Computed values

According to optB86b-vdW, AlIn₃ScTe₆Y [No. 5] (remark: doubtful: it includes the strain energy of another functional's geometry) has an enthalpy of mixing ΔH_mix from the C2/m end members YSc₂In₃Te₆ and YAl₂In₃Te₆ of 7.129 meV/atom.